Simulation summary

r2SCAN+D4 run on Nb2Te [C2/m, No. 12] finished: shear modulus = 45 GPa, Young's modulus = 120 GPa